{"formula": "α-quartz SiO2(10-10) with 7.6 vicinal silanols per nm²", "case": "etch step (*O)3SiF + H2O(g) → (*O)2SiF(OH) + *OH (H2O breaking the Si-O back bond), 1.31 nm² cell", "xc": "RPBE//r²SCAN+rVV10", "remark": "not checked against measurements", "initial-state adsorption energy E_ad (negative for binding) [eV]": -0.36, "reaction energy ΔE_r (product relative to isolated reactants) [eV]": 0.05, "reaction energy ΔE at the best site identified (product minus isolated reactants) [eV]": -0.06}
{"formula": "4H-SiC(000-1) with all other sites capped by H", "case": "reaction Al(CH3)3(g) → Al(CH3)2* + CH3* (dissociative adsorption) at two neighbouring top atoms (bare C and bare C), surface cell area 0.98 nm²", "xc": "rev-vdW-DF2//r²SCAN+rVV10", "remark": "not checked against measurements; its electronic state is in doubt", "pre-reaction adsorption energy, negative when bound [eV]": -1.10}
{"formula": "hydroxylated m-HfO2(-111), OH_t = 2.3 nm⁻² and OH_br = 2.3 nm⁻² (t = terminal, br = bridging)", "case": "reaction O-Sn(NMe2)3* + H2O → O-Sn(NMe2)2(OH)* + HNMe2 (co-reactant's ligand exchange; following O-H* + Sn(NMe2)4 → O-Sn(NMe2)3* + HNMe2; the grafted Sn is bonded to two O of the surface), surface cell area 1.31 nm²", "xc": "HSE06-D3(BJ)//r²SCAN+rVV10", "remark": "not checked against measurements", "pre-reaction adsorption energy, negative when bound [eV]": -1.27, "reaction energy with both reactants and products at infinite separation [eV]": -0.34, "ΔE_rxn from the separated reactants to the adsorbed products, prior to desorption [eV]": -0.80, "desorption energy of the volatile product [eV]": 0.46}
{"formula": "bare MgO(100)", "case": "ligand transfer O* + POCl3 → O-POCl2* + Cl*, which hands Cl to a top Mg atom (originally bonded to 5 O), 1.41 nm² cell", "xc": "HSE06-D3(BJ)//r²SCAN+rVV10", "remark": "not checked against measurements; a surface atom is also pulled from its site", "binding energy of the reactant on the surface before reaction (negative if bound) [eV]": -1.65}
{"formula": "hydroxylated α-Al2O3(0001) surface with 15.3 nm⁻² of bridging OH", "case": "reaction O-H* + SiH2(NMe2)2 → O-SiH2(NMe2)* + HNMe2 (first ligand exchange), 1.37 nm² surface cell", "xc": "rev-vdW-DF2//r²SCAN+rVV10", "remark": "not checked against measurements", "reactant E_ad (negative for exothermic adsorption) [eV]": -0.63, "E_rxn (non-interacting reactants to non-interacting products) [eV]": -0.52, "ΔE_rxn (separated reactants → separated products, best site found) [eV]": -0.91, "energy of the adsorbed products relative to the separated reactants, prior to desorption [eV]": -1.17, "energy of desorption of the volatile reaction product [eV]": 0.65}
{"formula": "OH-functionalized amorphous Ta2O5 at 4.7 OH/nm²", "case": "etch step *Ta + *OH + HBr(g) → *Ta-Br + H2O(g) (HBr turning OH into H2O), one Ta whose initial Ta–O distances are 1.86, 1.90, 1.93, 1.97, 2.16, 2.17 Å, in a 1.27 nm² cell", "xc": "RPBE//r²SCAN+rVV10", "remark": "not checked against measurements; one patch of a glass that a learned potential made; the surface is metastable, as it has a lower form", "initial-state adsorption energy E_ad (negative for binding) [eV]": 0.07, "E_rxn (non-interacting products minus non-interacting reactants) [eV]": -0.31, "reaction energy ΔE at the most favourable site found (isolated reactants to isolated products) [eV]": -0.42, "ΔE (separated reactants → adsorbed products) [eV]": -0.14}
{"formula": "clean Ge(111)-(2×2) adatom reconstruction", "case": "reaction InCl3(g) → InCl2* + Cl* (dissociative adsorption; InCl2 goes to the Ge rest atom and Cl to the Ge adatom) at an adatom and the nearest rest atom (bare Ge and bare Ge), surface cell area 1.66 nm²", "xc": "rev-vdW-DF2//r²SCAN+rVV10", "remark": "not checked against measurements", "pre-reaction adsorption energy, negative when bound [eV]": -1.86, "ΔE_rxn from the separated reactants to the product [eV]": -1.51}
{"formula": "Si(100)-(2×1), with one NH2 and one H on each dimer, and every NH2 on the same side of the row", "case": "etch step (*Si)2(*SiH)Si(NH2) + HF(g) → (*Si)(*SiH)SiF(NH2) + *SiH (HF breaking the Si-Si back bond), 1.18 nm² cell", "xc": "rev-vdW-DF2//r²SCAN+rVV10", "remark": "not checked against measurements", "initial-state adsorption energy E_ad (negative for binding) [eV]": -0.78, "reaction energy ΔE_r (product relative to isolated reactants) [eV]": -0.64, "reaction energy ΔE at the best site identified (product minus isolated reactants) [eV]": -0.81}
{"formula": "(100) facet of LiF", "case": "ligand transfer F* + SiBr4 → Br* + SiFBr3, which hands Br to a top Li atom (originally bonded to 5 F), surface unit cell of 1.18 nm²", "xc": "r²SCAN+rVV10", "remark": "not checked against measurements", "binding energy of the reactant on the surface before reaction (negative if bound) [eV]": -0.45, "energy of the separated products relative to the separated reactants [eV]": -0.22, "ΔE_rxn (separated reactants → adsorbed products, before desorption) [eV]": -0.73, "energy to desorb the gaseous product [eV]": 0.51}
{"formula": "otherwise H-terminated AlN(0001)", "case": "reaction AlCH3(g) + NH2* → NH(AlH(CH3))* (insertion in a surface bond) at a surface Al atom, θ_H = 0.75 ML, neighbouring Al site occupied by H, cell area 1.00 nm²", "xc": "rev-vdW-DF2//r²SCAN+rVV10", "remark": "not checked against measurements; the path was followed in a higher electronic state; the surface has already gained unpaired spins; the surface rearranged as it relaxed", "pre-reaction adsorption energy, negative when bound [eV]": -1.90}
{"formula": "Co(0001) clean surface", "case": "reaction O2 → O* + O* (dissociative adsorption), surface cell area 0.84 nm²", "xc": "r²SCAN+rVV10", "remark": "not checked against measurements", "pre-reaction adsorption energy, negative when bound [eV]": -1.97, "ΔE_rxn from the separated reactants to the product [eV]": -5.40}
{"formula": "bare SnO2 rutile (110)", "case": "etch step NF3(g) → 2 F (each on 1 Sn) + NF (on 1 O) (NF3 breaking its N-F bond), 1.29 nm² supercell", "xc": "HSE06-D3(BJ)//r²SCAN+rVV10", "remark": "not checked against measurements; sensitive to the slab's thickness", "initial-state adsorption energy E_ad (negative for binding) [eV]": -0.28, "reaction energy ΔE_r (product relative to isolated reactants) [eV]": -3.50}